Computed values

Crystal; Functional; Remark; n-SBH [eV]; p-SBH [eV]
NbC on Si(111); r2SCAN with HSE06 band edges; this method failed its lab check; 0.35; 0.77